Computed values

Formula & System & Functional & Remark & Result \\
\hline
H-transfer step from adsorbed CH3N(C)CH3 to the Co(0001) surface, CH3N(C)CH3* → CH3N(C)CH2* + H* & - & optB88-vdW//rev-vdW-DF2 & the same calculation in rev-vdW-DF2 missed its lab check & transition-state energy relative to the adsorbed reactant 1.30 eV \\
breakdown of SiCl3CH2CHCH2 already adsorbed on Ni/Si-terminated NiSi(111) into CH2CHCH2* and SiCl3* & - & rev-vdW-DF2 & this method missed its lab check; only an estimate, as no saddle converged & transition-state energy relative to the adsorbed reactant 2.10 eV; apparent activation energy relative to the gas-phase reactant 0.30 eV \\
reaction CHOH* → HCO* + H* on Ru/Si-terminated CsCl-type RuSi(110) & - & optB88-vdW//rev-vdW-DF2 & the same calculation in rev-vdW-DF2 missed its lab check & transition-state energy relative to the adsorbed reactant 0.54 eV \\
reaction Rh(MeCp)(chd)* → Rh(chd)* + (MeCp)* on Rh(111) & chd: 1,3-cyclohexadiene & optB88-vdW//rev-vdW-DF2 & the same calculation in rev-vdW-DF2 missed its lab check; the path may rise further; only an estimate, as no saddle converged & transition-state energy relative to the adsorbed reactant 0.34 eV; apparent activation energy relative to the gas-phase reactant -1.03 eV \\
reaction Ti(N(CH3)2)(Cp)* → Ti(Cp)* + N(CH3)2* on Si-terminated C54-TiSi2(111) & - & r2SCAN+rVV10//rev-vdW-DF2 & the same calculation in rev-vdW-DF2 missed its lab check & transition-state energy relative to the adsorbed reactant 0.47 eV \\
the reaction CH3CH2CHC* → CH3CHCHC* + H* on Mo(110) & - & rev-vdW-DF2 & this method missed its lab check & transition-state energy relative to the adsorbed reactant 0.29 eV \\
elementary step Ru(CO)* + * → Ru* + CO* on Ru(10-11) & - & optB88-vdW//rev-vdW-DF2 & the same calculation in rev-vdW-DF2 missed its lab check & transition-state energy relative to the adsorbed reactant 0.08 eV \\
dissociation of adsorbed Ti(NH3)Cl into adsorbed Ti(NH2)Cl and H on the N/Ti-terminated TiN(100) surface & - & r2SCAN+rVV10//rev-vdW-DF2 & the same calculation in rev-vdW-DF2 missed its lab check & transition-state energy relative to the adsorbed reactant 0.48 eV \\
reaction chain-C6* → 2 CCC* on Al/Ir-terminated IrAl(110) & chain-C6: a chain of bare carbon atoms & r2SCAN+rVV10//rev-vdW-DF2 & the same calculation in rev-vdW-DF2 missed its lab check & transition-state energy relative to the adsorbed reactant 1.78 eV \\
SiBr3CH3_ads → SiBr2CH3_ads + Br_ads on silicon-terminated tetragonal MoSi2(112) & - & RPBE//rev-vdW-DF2 & the reactant is unbound in this method, so this means little & transition-state energy relative to the adsorbed reactant 0.86 eV \\
SiClF3(ads) → SiF3(ads) + Cl(ads) on Si-terminated PtSi(011) (axes b < a < c) & - & RPBE//rev-vdW-DF2 & the reactant is unbound in this method, so this means little & transition-state energy relative to the adsorbed reactant 0.79 eV \\
dissociation of adsorbed AlClI into adsorbed AlI and Cl on the Al/Rh-terminated RhAl(110) surface & - & r2SCAN+rVV10//rev-vdW-DF2 & the same calculation in rev-vdW-DF2 missed its lab check; a pose with a barely broken bond is lower; a lower path, on which other bonds change too, may exist & transition-state energy relative to the adsorbed reactant 0.57 eV \\
reaction AlH(N(CH3)2)2* → AlH(N(CH3)2)* + N(CH3)2* on Al-terminated Al3Ti(110) & - & rev-vdW-DF2 & this method missed its lab check & transition-state energy relative to the adsorbed reactant 1.01 eV; apparent activation energy relative to the gas-phase reactant -1.80 eV \\
breakup of surface-bound Al(CH3CH(CH3)O)I2 into surface-bound Al(CH3CH(CH3)O)I and one I adatom on aluminum-terminated gamma-TiAl(110) & - & optB88-vdW//rev-vdW-DF2 & the same calculation in rev-vdW-DF2 missed its lab check; the top lies below the separated reactants or products & transition-state energy relative to the adsorbed reactant 0.10 eV; apparent activation energy relative to the gas-phase reactant -2.78 eV \\
reaction acac* → CH3C(CH)O* + CH3CO* on Cu(111) & acac: acetylacetonate & optB88-vdW//rev-vdW-DF2 & the same calculation in rev-vdW-DF2 missed its lab check & transition-state energy relative to the adsorbed reactant 1.38 eV \\
(CH3)3CN_ads → CH3C(CH3)CH3_ads + N_ads on silicon-terminated tetragonal WSi2(112) & - & rev-vdW-DF2 & this method missed its lab check; the saddle is mainly another motion than the bond's breaking & transition-state energy relative to the adsorbed reactant 1.47 eV \\